Simulation summary

| Crystal | Symmetry | System | Method | Remark | Result |
|---|---|---|---|---|---|
| trigonal Al6N5P | P31m | ε_biax = -2.4% in the (0001) plane | PET-OMAD-S (machine-learned potential) | - | V/N 11.3 Å3/atom |
| LaYSc2Ge2O10 | C2 | - | WC | - | conduction-band effective mass 0.46 m0 |
| monoclinic ordered Cd0.4Zn0.6O | Cm | - | GGA-PBEsol | - | V/N 13.3 Å3/atom |
| tetragonal RhPdZnAl | P4mm | under uniaxial strain of -1.5% in the [110] direction | SOGGA | - | DOS near E_F (about ±0.2 eV) 0.340 states/eV per atom; ⟨v_F⟩ 5.587 10⁵ m/s; E_strain 2.327 meV atom⁻¹; σ_uniaxial (tensile > 0) -3.034 GPa |
| BCT-ZnO | - | under uniaxial strain of +1.6% in the [001] direction | GGA-PBEsol | - | E_strain 1.099 meV atom⁻¹; σ_uniaxial (tensile > 0) 1.840 GPa |
| monoclinic Mg3PI3 | Pm | - | r²SCAN | without LO-TO splitting | highest-frequency Γ mode without LO–TO splitting 409 cm^-1 |
| ZnSe | Fm-3m | - | RPA@r2SCAN | - | energy relative to zinc blende 310.0 meV atom⁻¹ |
| tetragonal MgCuZn2Se4 | I-42m | - | MACE-MPA-0 (machine-learned potential) | - | V/N 24.3 Å3/atom |
| hexagonal SrPdGa | P-6m2 | - | GGA-PBEsol | - | DOS near E_F (about ±0.2 eV) 0.654 states/eV per atom; Voigt–Reuss–Hill shear modulus 17.26 GPa; modulus of elasticity (Hill average) 47.04 GPa; C11 102.5 GPa; C12 78.00 GPa; C13 39.28 GPa |
| tetragonal ScZrRuCo | P4mm | ε_biax = -2.4% in the (100) plane | optPBE-vdW | - | V/N 15.9 Å3/atom |
| monoclinic Sr2SiSe5 | Cm | - | GGA-PBEsol | - | conduction-band effective mass 0.79 m0 |
| tetragonal ordered NiGa0.25Al0.75 | P4/mmm | - | r²SCAN | - | calculated density 6.793 g/cc; mean nearest-neighbor separation 2.481 Å; a 2.873 Å; lattice parameter c 11.41 Å; ⟨d⟩ from the Ga site to its 8 NNs 2.486 Å |
| cubic CdEr3N | Pm-3m | - | r²SCAN | - | formation enthalpy -1.02 eV atom⁻¹ |
| Ca2SeTe | R-3m | - | RPA@r2SCAN | - | formation enthalpy -2.07 eV atom⁻¹ |
| Mg3TiRh4 | R-3m | - | SCAN | doubtful: it includes the strain energy of another functional's geometry | formation enthalpy -0.77 eV atom⁻¹ |
| monoclinic VCrSe4 | P2/m | - | HSE | doubtful: it includes the strain energy of another functional's geometry | VSe2–CrSe2 mixing energy (P-3m1 endmembers as reference) -14.83 meV atom⁻¹ |